Calculated properties

DFT-r2SCAN run on BaZn2InSn (space group P4/nmm) finished: electrons per atom (filled shells, Ba 5p) = 6.0, band centre from the Fermi level (filled shells, Ba 5p) = -13.69 eV, electrons per atom (filled shells, Zn 3d) = 10, band centre from the Fermi level (filled shells, Zn 3d) = -7.46 eV, electrons per atom (filled shells, In 5s) = 1.4, band centre from the Fermi level (filled shells, In 5s) = -5.28 eV
r2SCAN+rVV10 run on C12H20N14Ni (space group P-1) finished: electrons per atom (filled shells, Ni 3d) = 8.3, band centre from the valence band top (filled shells, Ni 3d) = -1.62 eV, electrons per atom (filled shells, C 2p) = 2.6, band centre from the valence band top (filled shells, C 2p) = -6.31 eV, electrons per atom (filled shells, N 2p) = 3.5, band centre from the valence band top (filled shells, N 2p) = -4.92 eV
DFT-r2SCAN run on Sn3B3O7F (space group Pna2_1) finished: electrons per atom (filled shells, O 2p) = 4.9, band centre from the valence band top (filled shells, O 2p) = -4.27 eV, electrons per atom (filled shells, F 2p) = 5.6, band centre from the valence band top (filled shells, F 2p) = -4.27 eV
DFT-r2SCAN run on Ca3Pa2ZrN6 (space group C2/m) finished: electrons per atom (filled shells, N 2p) = 4.2, band centre from the Fermi level (filled shells, N 2p) = -3.84 eV
DFT-r2SCAN run on La5Nb2O12 (space group C2/m) finished: electrons per atom (filled shells, La 5d) = 1.1, band centre from the valence band top (filled shells, La 5d) = -4.20 eV, electrons per atom (filled shells, La 4f) = 0.2, band centre from the valence band top (filled shells, La 4f) = -3.30 eV, electrons per atom (filled shells, Nb 4d) = 2.7, band centre from the valence band top (filled shells, Nb 4d) = -5.33 eV
r2SCAN+rVV10 run on C10H9N3O4 (space group P-1) finished: electrons per atom (filled shells, N 2p) = 3.0, band centre from the valence band top (filled shells, N 2p) = -6.33 eV
DFT-r2SCAN run on Mg2ZrZn4 (space group Immm) finished: electrons per atom (filled shells, Zr 4d) = 3.7, band centre from the Fermi level (filled shells, Zr 4d) = -1.86 eV, electrons per atom (filled shells, Zn 3d) = 10, band centre from the Fermi level (filled shells, Zn 3d) = -7.55 eV
DFT-r2SCAN run on ZrSiAs (space group Pnma) finished: electrons per atom (filled shells, Zr 4d) = 3.1, band centre from the Fermi level (filled shells, Zr 4d) = -2.49 eV, electrons per atom (filled shells, Si 3p) = 2.8, electrons per atom (filled shells, As 4s) = 1.6, band centre from the Fermi level (filled shells, As 4s) = -11.15 eV, electrons per atom (filled shells, As 4p) = 3.6